Calculated properties

formula	symmetry	case	functional	remark	result	measured
ScLuAl2Se6	P21/c	-	r2SCAN	-	energy of formation -1.34 eV/atom	-
YSc2Ga2N5	Imm2	-	r2SCAN	-	longest distance from Y to its first shell of neighbours 2.398 Å	-
monoclinic indium sesquioxide	C2/m, No. 12	(100) plane strained biaxially by +2%	r2SCAN+D4	-	mean electron mass 0.18 m_e	unstrained In2O3 (Ia-3): electron mass 0.3 m_e (crystalline)
tetragonal KSrZrNbO6	P4_2/mmc, No. 131	-	LDA	doubtful: it includes the strain energy of another functional's geometry	energy relative to the F-43m order 8.413 meV/atom	-
tetragonal CoNi2Sn6	I4/mmm, No. 139	-	PET-OMat-S (machine-learned potential)	-	volume 20.3 Å³/atom	-
SrPbTi2O6	P4mm	-	PBEsol	-	hole mass (harmonic mean over directions) 0.511 m_e	-
spinel ZnCo2S4	-	(110) plane strained biaxially by +2.4%, remaining dimensions unchanged	PBEsol	doubtful	hole mass (harmonic mean over directions) 1.873 m_e	-
orthorhombic Cd8S2Se3Te3	Pmm2, No. 25	-	PBE	-	density 6.112 g/cm³; mean distance to the nearest neighbour 2.723 Å; lattice constant a 3.945 Å; lattice constant b 7.925 Å; lattice constant c 13.76 Å; mean distance from the Cd site to its first shell of neighbours 2.997 Å	-
tetragonal Mn3Co3Sn2	P-4m2, No. 115	-	PET-OMat-S (machine-learned potential)	-	shear modulus (Hill average) 46.86 GPa; Young's modulus (Hill average) 124.2 GPa; elastic constant C11 143.7 GPa; elastic constant C12 100.7 GPa; elastic constant C13 104.1 GPa; elastic constant C33 160.6 GPa	-
Ti2VTa2C5	R-3m	-	PET-MAD-S 1.6 (machine-learned potential)	-	volume 10.3 Å³/atom	-
tetragonal Ba2ScTaO6	P4/mmm, No. 123	-	PET-OMat-S (machine-learned potential)	without LO-TO splitting	top optical phonon 720 cm-1	-
orthorhombic AgCo2Ni	Pmm2, No. 25	in the RhCo2Ni lattice	PBE	-	net moment 0.98 μB/atom	-
PbMnSe2	I41/amd	-	LDA	doubtful: it includes the strain energy of another functional's geometry	energy of formation -0.19 eV/atom	-
ZnCNi3	Pm-3m	-	PBEsol	without LO-TO splitting	top optical phonon 644 cm-1	-
triclinic Na4CuPdF8	P-1, No. 2	(100) plane strained biaxially by -1.6%	MACE-MPA-0 (machine-learned potential)	-	volume 13.5 Å³/atom	-
tetragonal tungsten trisulphide	P4/ncc, No. 130	-	PBE	-	energy of formation -0.32 eV/atom	-